Calculated properties

r2SCAN+D3(BJ) run on TaHfW4Mo2 (P-4m2) finished: formation energy = -0.05 eV/atom
r2SCAN meta-GGA run on ZrAg3KSe4 (#215), +1.6% uniaxial deformation along [110], cell otherwise fixed finished: lowest optical phonon at the zone centre (negative if imaginary) = 36.92 cm⁻¹
HSE12s run on IrRuMnNb (#216), (111) biaxial strain, ε = -0.5% finished: magnetic moment = 1.24 μB/atom
HSE06 hybrid DFT run on CGeSi6 (#38) (remark: doubtful: it includes the strain energy of another functional's geometry) finished: formation energy = 0.25 eV/atom
HISS+SOC run on TlKSeS (#46), under uniaxial strain of +0.75% in the [010] direction finished: calculated band gap = 2.39 eV
BLYP run on HfSc2MgO6 (#146) finished: volume = 12.1 Å³/atom
DFT (PBEsol) run on Rb2CrF4 (I4/mmm) finished: bulk modulus = 42 GPa
SevenNet-0 (machine-learned potential) run on Ga3AlO4F4 (#187) finished: volume = 11.8 Å³/atom
DFT (PBEsol) run on Pt3Mo2Mg (#123) finished: resistivity times mean free path, ρλ (along c) = 10.39 10⁻¹⁶ Ω m², Poisson's ratio (Hill average) = 0.265, longitudinal speed of sound in a polycrystal = 5.125 km/s, transverse speed of sound in a polycrystal = 2.897 km/s, elastic Debye temperature = 388.5 K
DFT (PBEsol) run on SnCu5Sb (#123) finished: volume = 15.3 Å³/atom
HSE06 hybrid DFT run on CuCo2Si2 (#127) finished: density of states within about 0.2 eV of the Fermi level = 0.208 states/eV per atom
rVV10 run on GeSc2Te4 (#166) finished: volume = 30.1 Å³/atom